r²SCAN predicts that BaAu2F8 (space group I422) has a magnitude of e²qQ/h at the Au site of 276 MHz and a highest Au NQR frequency of 138 MHz.
r2SCAN+rVV10 gives Ba2IrN (space group P4/mmm) a magnitude of e²qQ/h at the Ir site of 1123 MHz and a highest Ir NQR frequency of 562 MHz.
r²SCAN gives MnAu2Zn5 (space group I4/mmm) a magnitude of e²qQ/h at the Au site of 85.6 MHz and a highest Au NQR frequency of 42.8 MHz.
r2SCAN+rVV10 gives Ba2IrBiN (space group P4/mmm) a magnitude of e²qQ/h at the Ir site of 1241 MHz and a highest Ir NQR frequency of 621 MHz.
r2SCAN+rVV10 predicts that RbHgUCl6 (space group P-31c) has a magnitude of e²qQ/h at the Hg site of 26.8 MHz and a highest Hg NQR frequency of 13.4 MHz.
r2SCAN+rVV10 gives Cs2HgZrSe4 (space group Fddd) a magnitude of e²qQ/h at the Hg site of 133 MHz and a highest Hg NQR frequency of 66.7 MHz.
r2SCAN+rVV10 gives BaCeAuTeSe2 (space group Cmcm) a magnitude of e²qQ/h at the Au site of 75.0 MHz and a highest Au NQR frequency of 42.2 MHz.
r2SCAN+rVV10 gives K2Li2PuSe4 (space group C2/m) a magnitude of e²qQ/h at the Li site of 0.026 MHz and a highest Li NQR frequency of 0.014 MHz.
r2SCAN+rVV10 predicts that BiAuS2 (space group R-3m) has a magnitude of e²qQ/h at the Au site of 638 MHz and a highest Au NQR frequency of 319 MHz.
r²SCAN gives Sr2Ir2Ga (space group C2/c) a magnitude of e²qQ/h at the Ir site of 493 MHz and a highest Ir NQR frequency of 252 MHz.
r²SCAN gives SrHfTiIr2 (space group I-4m2) a magnitude of e²qQ/h at the Hf site of 1830 MHz and a highest Hf NQR frequency of 392 MHz.
r2SCAN+rVV10 predicts that Ba2PtAuN (space group P4/mmm) has a magnitude of e²qQ/h at the Au site of 98.9 MHz and a highest Au NQR frequency of 49.4 MHz.